{"compound": "ordered GaAs0.6Sb0.4", "space_group": "Imm2", "method": "PET-MAD-S 1.6 (machine-learned potential)", "average volume per atom [A^3/atom]": 25}
{"compound": "ordered AgAlSe0.5S1.5", "space_group": "C2", "method": "GGA-PBEsol", "static k value": 9}
{"compound": "Sc2InAlN4", "space_group": "P3m1", "method": "LDA+SOC", "directionally averaged hole effective mass (harmonic mean) [m0]": 0.645, "arithmetic mean of the Voigt and Reuss shear moduli [GPa]": 53.29, "polycrystalline Young's modulus (Hill) [GPa]": 144.0, "second-order elastic constant C11 [GPa]": 251.2, "second-order elastic constant C12 [GPa]": 131.9}
{"compound": "LaAu2Zn2", "space_group": "I4/mmm", "method": "r2SCAN+SOC", "average volume per atom [A^3/atom]": 21}
{"compound": "HfTi2Au", "space_group": "P4/mmm", "method": "WC+SOC", "electronic density of states near the Fermi level (within about 0.2 eV) [states/eV per atom]": 0.975, "average vF [10⁵ m/s]": 2.071}
{"compound": "TiIr4Al3", "space_group": "I4/mmm", "method": "GGA-PBEsol", "E_f [eV atom⁻¹]": -0.9}
{"compound": "A15 Mo3Ir", "system": "5 GPa", "method": "GGA-PBEsol", "electronic density of states near the Fermi level (within about 0.2 eV) [states/eV per atom]": 1.083}
{"compound": "4H-SiC", "system": "2.5 GPa", "experiment": "SiC (4H, P63mc) at ambient pressure: band gap = 3.26 eV (300 K)", "method": "GGA-PBEsol", "calculated band-gap energy [eV]": 2.1}